When triclinic Ge3Se4 (P-1) is calculated with r2SCAN+rVV10, the calculated smallest direct gap is 1.82 eV.